Calculated properties

NbMoNi2Al4 (space group P-4m2), neutral Mo vacancy, 32-atom cell | DFT (r2SCAN) | density of states within about 0.4 eV of the Fermi energy 0.779 states/eV per atom
TaW6Al (space group P4/mmm), neutral tungsten vacancy (site 1 of 3), 32-atom host supercell | hybrid DFT (HSE06) | density of states within about 0.4 eV of the Fermi energy 0.531 states/eV per atom
IrAl6Si2 (space group P31m) | HISS+SOC | density of states within about 0.4 eV of the Fermi energy 0.168 states/eV per atom
Sc3AlN2 (space group P6_3/mmc) | hybrid DFT (HSE06) | density of states within about 0.4 eV of the Fermi energy 0.261 states/eV per atom
La2Pd2In (space group P4/mbm) | r2SCAN+SOC | density of states within about 0.4 eV of the Fermi energy 0.623 states/eV per atom
Hf2FeIr (space group Fm-3m) | DFT (r2SCAN) | density of states within about 0.4 eV of the Fermi energy 0.423 states/eV per atom | spin polarization ratio near the Fermi energy 44.23 % | maximum local spin moment 1.725 μB
ScMnAl (space group Imma), neutral manganese antisite on the aluminum site, 36-atom host supercell | DFT-PBEsol (remark: doubtful) | density of states within about 0.4 eV of the Fermi energy 1.001 states/eV per atom | spin polarization ratio near the Fermi energy -3.56 % | M_tot per cell 3.756 μB | maximum local spin moment 1.701 μB
TaMoN (space group P4/nmm), In substituting for Mo, 1 in 8 | r2SCAN-L | density of states within about 0.4 eV of the Fermi energy 0.337 states/eV per atom
Heusler MnCo2Ge, arsenic dopant on a manganese site, doped with 25% arsenic | HSEsol | density of states within about 0.4 eV of the Fermi energy 0.273 states/eV per atom | spin polarization ratio near the Fermi energy 10.35 % | M_tot per cell 18.89 μB | maximum local spin moment 3.726 μB
Zr6RuIn (space group R-3), neutral ruthenium vacancy, 32-atom host supercell | optB88-vdW | density of states within about 0.4 eV of the Fermi energy 1.053 states/eV per atom
Mn2Fe9Pt (space group P2/m), lithium dopant on a manganese site, on 1 of 6 sublattice sites | DFT-PBEsol | density of states within about 0.4 eV of the Fermi energy 1.095 states/eV per atom | spin polarization ratio near the Fermi energy 15.11 % | M_tot per cell 67.4 μB | maximum local spin moment 2.484 μB
Hf6CoP2 (space group P31m), titanium dopant on a hafnium site (11-fold site), on 1 of 36 sublattice sites | BEEF-vdW | density of states within about 0.4 eV of the Fermi energy 0.724 states/eV per atom
TaWSe4 (space group Pmma), neutral W vacancy, 24-atom cell | DFT (r2SCAN) (remark: doubtful: the cells may differ in a second way, such as a distortion that only some of them made, so their differences needn't come from the stated change) | density of states within about 0.4 eV of the Fermi energy 0.358 states/eV per atom
V2MoB4 (space group Immm), gallium dopant on a boron site (9-fold site), on 1 of 20 sublattice sites | hybrid DFT (HSE06) | density of states within about 0.4 eV of the Fermi energy 0.313 states/eV per atom
Pb6Se5 (space group C2/m) | SOGGA | density of states within about 0.4 eV of the Fermi energy 0.223 states/eV per atom
Pt9ZnSn2 (space group P4/mmm) | DFT-PBEsol | density of states within about 0.4 eV of the Fermi energy 0.533 states/eV per atom
MgNi4Zn (space group F-43m) | DFT-PBEsol | density of states within about 0.4 eV of the Fermi energy 0.946 states/eV per atom
HfCo6As4 (space group P-6m2), phosphorus dopant on an arsenic site (9-fold site), on 1 of 12 sublattice sites | MVS | density of states within about 0.4 eV of the Fermi energy 0.714 states/eV per atom
Ru2Si (space group Pnma) | vdW-DF-cx | density of states within about 0.4 eV of the Fermi energy 0.797 states/eV per atom
Sc9NbGe6 (space group P-31m), far pair | r2SCAN+SOC (remark: doubtful: the average over energy may be far from the value at the Fermi level itself, and can even change the other way) | density of states within about 0.4 eV of the Fermi energy 0.625 states/eV per atom
CaRuIrSi2 (space group I-4m2), neutral silicon antisite on the ruthenium site, 25-atom host supercell | DFT-PBEsol | density of states within about 0.4 eV of the Fermi energy 0.421 states/eV per atom
Sr3Rh2Cu (space group R-3c), neutral Rh interstitial, 24-atom cell | r2SCAN+SOC | density of states within about 0.4 eV of the Fermi energy 0.693 states/eV per atom
LaPd2O4 (space group I41/a), neutral La-on-Pd antisite, 28-atom cell | TM | density of states within about 0.4 eV of the Fermi energy 0.549 states/eV per atom
MnFePt2Ni4 (space group Pmm2), Pd substituting for Pt (next to 4 Mn, 6 Ni and 2 Pt), 1 in 8 | DFT-PBEsol | density of states within about 0.4 eV of the Fermi energy 0.793 states/eV per atom | spin polarization ratio near the Fermi energy -16.25 % | M_tot per cell 38.71 μB | maximum local spin moment 3.482 μB